First-principles data

crystal & symmetry & system & method & remark & result \\
\hline
Mg-doped polar orthorhombic HfO$_2$ (Pca2₁) with Mg on 3.12% of cation sites and charge-compensating vacancies on 1.56% of O sites & - & (001) film with ε$_{xx}$ = ε$_{yy}$ = -1% in the film plane, one Hf$_{31}$MgO$_{63}$ SQS supercell, homogeneous reversal, former spacer layers carrying the polarization afterwards and former polar layers acting as spacers & r2SCAN+rVV10 & - & V‡ per cation site 32.65 Å^3; computed electronic band gap (at the transition state) 4.61 eV \\
amorphous InGaZnO4 of low density (4.75 g/cm³) & - & O atom (neighbours Zn at 1.96 Å (which has 4 O), In at 2.28 Å (5 O), In at 2.30 Å (6 O), In at 2.31 Å (3 O); 3.04 Å from the defect) at an O vacancy holding one H (charge -1; as H on metal; the missing O was bonded to 2 In and 1 Zn; nearest metals In at 1.4 Å, In at 2.4 Å, Zn at 2.6 Å, Ga at 3.1 Å and In at 3.7 Å) & r²SCAN & not checked against measurements; a learned potential made the glass; metals trap two of the electrons, and in HSE06 such forms are almost never as stable as charge +1; without the cell's charged background, about 0.2 eV higher per unit of positive charge; with the core hole its sign may differ & initial-state contribution to the O 1s binding energy shift from the average over O atoms in the defect-free film -0.23 eV; ΔE$_B$(O 1s, initial state) with respect to the same site in the defect-free cell -0.54 eV \\
wurtzite AlN & P63mc & Si on N's site, charge +2, spin 3/2, about C3v symmetry, nucleus: Al with 4 N at 1.85 to 1.94 Å and 1 Al at 2.61 Å, 4.6 Å from the atom with the most spin, mean of 3 alike & HSE06 & - & Voronoi spin population of the atom 0.009 electrons; s-orbital spin population in the atom's PAW sphere 0.001 electrons; p-orbital spin population in the atom's PAW sphere 0.004 electrons; d-orbital spin population in the atom's PAW sphere 0.002 electrons \\
dried a-SiO$_2$ slab with a free OH coverage of 1.4 nm⁻² and strained Si exposed at the surface & - & surface O atom (bonded to Si, and to Hf of the adsorbate; 0.8 Å below the adsorbate-free surface's top heavy atom) beside reacted HfCl4 (split into Cl3Hf (on O) and Cl (on Si)), adsorption density 0.69 nm⁻² & r2SCAN ΔSCF on r2SCAN+rVV10 geometries & its lab check passed, but had no case like this; one small patch, and a learned potential made the glass; the surface is metastable, as it has a lower form; other products may be lower & O 1s binding energy (referenced to the vacuum level of the adsorbate-free surface, calibrated to one measured line) 537.52 eV; O 1s chemical shift referenced to the substrate's own O 1s line -0.64 eV; O 1s XPS shift due to initial-state effects, measured from the substrate's own peak 0.04 eV; core-hole screening contribution to the O 1s BE shift relative to the substrate signal -0.68 eV \\
atomic H adsorbed on diamond(111), with one H on each top C atom & - & 1.14/nm² coverage & r2SCAN+rVV10 & - & sum of the net atomic Bader charges over the adsorbate -0.07 e; vacuum energy level shift on adsorption 0.26 eV; unsigned net spin moment of the adsorbate by Hirshfeld population analysis 0.73 μB \\
monoclinic HfO$_2$ & P2$_1$/c & substitutional Sn impurity at the Hf site adjacent to a H interstitial, charge +1, C1 symmetry, local vibrational mode: the highest of 2, mainly a stretch of O-H & RPBE at r2SCAN's lattice & - & harm. freq. 3446 cm-1 \\
zinc blende GaP & - & substitutional vanadium impurity at the Ga site & HSE06 & this method missed its lab check on levels & 300 K emission peak width (FWHM) for capture of a VBM hole by the -1 charge state 0.26 eV \\
amorphous In-Ga-Zn oxide (In:Ga:Zn = 1:1:2) & - & O atom (bonded to 3 Zn; to 4 Zn without the defect; 1.63 Å from the defect) at interstitial H (charge -1; as a hydroxyl; nearest metals Zn at 2.5 Å, Zn at 2.5 Å, Zn at 2.6 Å, Ga at 2.7 Å and In at 2.8 Å) & HSE06 on r2SCAN geometries & such values missed their lab check; a learned potential made the glass; metals trap two of the electrons, and in HSE06 such forms are almost never as stable as charge +1; includes a lasting rearrangement of the glass & nuclear quadrupole coupling constant C_Q of ¹⁷O -2.89 MHz \\
surface reaction CH$_3$N_ads → CH$_3$_ads + N_ads on single-crystal W(110) & - & - & RPBE//rev-vdW-DF2 & not checked against measurements & ΔE$_{rxn}$ (species adsorbed separately) -0.41 eV \\
reaction Ti(N(CH3)2)2(NH)* → Ti(N(CH3)2)2N* + H* on N/Ti-terminated TiN(100) & - & - & r2SCAN+rVV10//rev-vdW-DF2 & the same calculation in rev-vdW-DF2 missed its lab check & intrinsic activation energy of the surface step, from the adsorbed reactant 1.16 eV \\
the reaction CH2N* → HCN* + H* on Si-terminated TiSi(210) (axes b < c < a) & - & - & r2SCAN+rVV10//rev-vdW-DF2 & not checked against measurements & ΔE$_{rxn}$ (species adsorbed separately) 0.51 eV \\
gas-phase dissociative electron attachment e⁻ + Ir(MeCp)(CO)2 → Ir(MeCp)(CO)⁻ + CO & - & - & r2SCAN-D4//ωB97X-D3(BJ) & not checked against measurements & thermochemical onset at 0 K 1.54 eV \\
gaseous Zn(NH2)2 & - & name: diamidozinc & ωB97M-V//ωB97X-D3(BJ) & not checked against measurements; the ion is at best metastable & adiabatic electron affinity E$_{ea}$ -0.30 eV; anion VDE 0.41 eV \\
*CH$_2$NC decomposition to *CH$_2$ + *CN over the Ni/Si-terminated (010) facet of NiSi (lattice constants b < a < c) & - & - & harmonic transition-state theory on RPBE//rev-vdW-DF2 & - & 200 °C forward rate constant, log10(k/s⁻¹) 2.6; 300 °C forward rate constant, log10(k/s⁻¹) 4.6; 400 °C forward rate constant, log10(k/s⁻¹) 6.0; log10 of the reverse reaction rate per site in s⁻¹ at unit coverages and 300 °C -0.8 \\
gaseous Si(NH2)(OMe) & - & name: amido(methoxo)silicon & PBE0-D3(BJ)//ωB97X-D3(BJ) & not checked against measurements; more diffuse functions might bind the anion more; the ion is at best metastable & adiabatic electron affinity E$_{ea}$ -0.39 eV; anion VDE 0.39 eV \\
vacuum-separated Hf$_{0.5}$Zr$_{0.5}$O$_2$ (101) slab containing 8 cation planes and constructed from the non-centrosymmetric orthorhombic structure (space group Pca2_1) & - & P along c, Hf and Zr ordered on alternate planes, F substituted for 1 O per 37 Å² on each face, 2 F per O removed & r2SCAN+rVV10 & not checked against measurements; it may have no barrier to the lower form; only metastable & (d_7,8 − d$_{bulk}$)/d$_{bulk}$ for cation planes numbered from the +P face -8.2 % \\
SiO$_2$/4H-SiC (polar faces, model 2) & - & C atom (bonded to 1 C at 1.69 Å and 4 Si at 1.78 to 1.88 Å; 1.7 Å from the defect's centre; 1.7 Å into the 4H-SiC from the interface at the Si face (0001) of 4H-SiC) at a C dangling bond (backed by three Si, a C adatom over a second-layer C) (charge +1; at the interface at the Si face (0001) of 4H-SiC) in a stack & r2SCAN ΔSCF on HSE06 geometries & atoms' shifts narrowly missed their lab check; one small model of the interface & E$_B$(C 1s, with defect) − E$_B$(C 1s, same atom without defect) 2.23 eV \\
YRhIn & P$\bar{6}$2m & relaxed using the r2SCAN functional & HSE06 & - & average carrier speed at the Fermi level 5.08 ×10⁵ m/s \\
non-crystalline Sn-Zn oxide with Sn and Zn in a 1:1 molar ratio & - & - & HSE06 & a learned potential made the glass; not checked against measurements; this method's gaps are too narrow, to judge by measurements on In-Ga-Zn oxides; larger cells give narrower gaps & computed E$_g$ with tail states 2.31 eV \\
O-deficient, Sb-doped monoclinic Hf$_{0.5}$Zr$_{0.5}$O$_2$ (P21/c), 18.8% of cation sites holding Sb and 4.69% of O sites empty for charge neutrality & - & fully relaxed, single Hf$_{13}$Zr$_{13}$Sb$_6$O$_{61}$ SQS & PBEsol & not checked against measurements & average high-frequency dielectric constant ε$_∞$ 5.48 \\
gaseous GaMe(OAc)⁺ & - & singlet, cation of: (acetato)(methyl)gallium & ωB97X-D3(BJ) & - & zero-point energy 2.407 eV \\
bulk SnF$_4$ crystal & I4/mmm & etch reaction SnF4(s) + 3 Hhfac(g) → SnF(hfac)3(g) + 3 HF(g) & ωB97M-V//r2SCAN+rVV10 & only r2SCAN+rVV10 has a lab check's verdict & overall energy of reaction per atom etched 1.42 eV \\
isolated neutral I–Pt atom pair & - & lowest-energy state found, with respect to the isolated atoms & scalar-relativistic Hartree-Fock & not checked against measurements; lacks spin-orbit coupling, which matters here & interatomic potential energy U(r) at r = 2 Å 2.250 eV; interatomic potential energy U(r) at r = 2.2 Å -0.340 eV \\
anatase TiO$_2$ & I4$_1$/amd & substitutional F impurity at the O site adjacent to a H interstitial, charge +2, C1 but nearly Cs symmetry, local vibrational mode: the 2nd highest of 2, a bend or wag of H across its bond to O & r²SCAN & the defect's name may not fit its relaxed structure & fraction of the mode's kinetic energy localized on the defect's H atom 0.82; normalized kinetic energy distribution (KED) weight in the mode for a neighboring O atom 0.98 Å away from the defect's H 0.05; inclination to the c axis of the motion of the hydrogen atom in the defect 87 deg \\
isolated neutral Li–Tl atom pair & - & pair potential normalized to the Coulomb repulsion of the bare nuclei, lowest electronic state obtained & scalar-relativistic r2SCAN & not checked against measurements; lacks spin-orbit coupling, which matters here & screening function Φ(R = 2.2 Å) -0.000150; screening function Φ(R = 2.4 Å) -0.000410 \\
atomic O adlayer on Cu(111) & - & lateral cell area: 0.9 nm² & RPBE//rev-vdW-DF2 & - & mean formation energy per adsorbate at 1.1 per nm², against O$_2$(g) -1.27 eV; mean formation energy per adsorbate at 4.4 per nm², against O$_2$(g) -1.30 eV \\
hexafluoroacetylacetone (enol) adsorbed on a free monolayer of MoS2, with one top S in 16 missing & - & molecular adsorbate, areal density 0.72 nm⁻² & r2SCAN+rVV10 & - & sum of the net atomic Bader charges over the adsorbate -0.05 e; vacuum energy level shift on adsorption 0.00 eV \\
a single W adatom on Ru(0001) under 1.5% of biaxial compression & - & - & transition-state theory on RPBE with r2SCAN+rVV10's prefactor & not checked against measurements & hop frequency per pathway in the easiest direction at 25 °C 120 s⁻¹; hop frequency per pathway in the easiest direction at 100 °C 14000 s⁻¹; hop frequency per pathway in the easiest direction at 250 °C 3.3e+06 s⁻¹; hop frequency per pathway in the easiest direction at 400 °C 6.7e+07 s⁻¹ \\
amorphous ternary oxide containing indium and zinc in a mole ratio of 1 to 2 & - & Zn atom (bonded to 4 O; 3.10 Å from the defect) at interstitial H (charge -1; as H on metal; nearest metals Zn at 1.6 Å, Zn at 1.8 Å, Zn at 2.3 Å, Zn at 3.1 Å and In at 3.3 Å) & r²SCAN & such values missed their lab check; a learned potential made the glass; usually not the lowest form at this charge; includes a lasting rearrangement of the glass & ⁶⁷Zn quadrupolar coupling constant C_Q 29.5 MHz; EFG tensor asymmetry 0.74 \\
La on Si's site in a stack of amorphous SiO2 between TaN(001) electrodes with 4.0 more O per nm² & - & 3.7 Å from the electrode's outer plane at interface 1, in the amorphous SiO2, at a site bonded to 4 O, 8.0×10¹³ per cm² & PBEsol & one site in one model; includes another atom's leaving its site & electron transfer to the electrode from the defect (QTAIM/Bader), number of electrons -0.35; Bader charge of the La atom 2.18 e \\
amorphous In-Ga-Zn-O (In:Ga:Zn = 5:1:6) & - & O atom (bonded to 2 In and 2 Zn; 3.01 Å from the defect) at an O vacancy holding two H (charge 0; as two H on metals; the missing O was bonded to 1 In, 1 Ga and 1 Zn; nearest metals Zn at 1.9 Å, Ga at 1.9 Å, In at 2.3 Å, Zn at 3.4 Å and Zn at 3.5 Å) & r²SCAN & not checked against measurements; a learned potential made the glass; with the core hole its sign may differ & initial-state contribution to the O 1s binding energy shift from the average over O atoms in the defect-free film 0.13 eV; ΔE$_B$(O 1s, initial state) with respect to the same site in the defect-free cell -0.05 eV \\
decomposition of surface-bound CN into carbon and N adatoms on Ir(211) & - & - & harmonic transition-state theory on optB88-vdW//rev-vdW-DF2 & the same calculation in rev-vdW-DF2 missed its lab check on barriers & 200 °C forward rate constant, log10(k/s⁻¹) 0.9; 300 °C forward rate constant, log10(k/s⁻¹) 3.0; 400 °C forward rate constant, log10(k/s⁻¹) 4.5; log10 of the reverse reaction rate per site in s⁻¹ at unit coverages and 300 °C 1.5 \\